Calculated properties

nickel gallium selenide Ni$_{2}$GaSe$_{3}$ (Cc) by DFT (r2SCAN) → avg. Bader charge (Ni) 0.52 e, avg. Bader charge (Ga) 1.03 e, avg. Bader charge (Se) -0.69 e